Task: estimate the DFT (r2SCAN) result for the (131) Ca5CuO6 surface in C2/m (Ca5CuO6-terminated, with Ca5CuO6 beneath).
Answer: μ_loc (topmost Cu atoms) 0.61 μ_B

Task: estimate the hybrid DFT (HSE06) result for the (110) BaGeSiS4 surface in P21/m (S-terminated, with S and BaGe beneath, from the bulk band edges).
Answer: ionisation energy 6.36 eV

Task: estimate the hybrid DFT (HSE06) result for a nitrogen monovacancy (V_N) in Al7BN8 in Cm (site 2a at 0.42 0 0.67).
Answer: 0–0 transition energy for electron capture starting from charge state +2 3.99 eV, dFC (electron capture, initial charge state +2) 1.10 eV, average phonon energy ⟨ħω⟩ for electron trapping at a defect of charge +2 67 meV, Huang–Rhys factor (lower bound) for electron capture in the +2 charge state 16.3, classical energy barrier to non-radiative electron capture by the defect in charge state +2 1.91 eV and photoluminescence peak energy for radiative recombination of a conduction-band electron with the defect in charge state +2 2.90 eV

Q: What does DFT (r2SCAN) give for the (100) HfTiPd2Cu2In2 surface in P-4m2 (TiPdCuIn-terminated, with HfPdCuIn beneath and, on the other side, HfPdCuIn-terminated, with TiPdCuIn beneath)?
A: The averaged surface energy E_surf is 1.59 J/m^2 and the mean direction-averaged surface stress (tensile positive) is 2.3 N/m.